Computed values

PbMg2Se2Te (Immm) (+0.75% uniaxial strain along [001]) was studied in HSE06 hybrid DFT, where its average volume per atom equals 26 Å3/atom. Within r2SCAN meta-GGA, Na2Mg2AsP (P-4m2) is found to have a directionally averaged hole effective mass (harmonic mean) of 0.373 m_e. Cu3Fe7Ni2Pd2 (P4mm) was studied in GGA-PBEsol, where its theoretical density equals 9.210 g/cm³, its mean nearest-neighbour distance equals 2.510 angstrom, its unit-cell edge length a equals 2.556 angstrom, its unit-cell parameter c equals 25.16 angstrom and its average distance from the Cu site to its 12 nearest neighbors equals 2.541 angstrom. Within GGA-PBEsol, Sr4Hf3RuO12 (#123) (on the lattice of Ba4Hf3RuO12) is found to have an electronic DOS in a window of about ±0.4 eV centered on the Fermi energy of 0.193 states/eV per atom, a DOS spin polarization near EF of -7.32 % and a maximum site-projected spin moment of 1.045 Bohr magnetons. Within DFT-LDA, carbon diselenide (CSe2) (#205) is found to have a directionally averaged hole effective mass (harmonic mean) of 0.860 m_e. Within HSE06 hybrid DFT, PtAg3 (#194) (started as P63/mmc) is found to have an electronic DOS in a window of about ±0.2 eV centered on the Fermi energy of 0.247 states/eV per atom and a ΔE relative to I4/mmm of 133.4 meV/atom. ZrTi2VC4 (C2/m) was studied in r2SCAN meta-GGA, where its calculated band gap equals 0.0 eV. MoNi3Si5 (#156) was studied in AM05 (remark: doubtful: it includes the strain energy of another functional's geometry), where its E_f equals -0.4 eV per atom.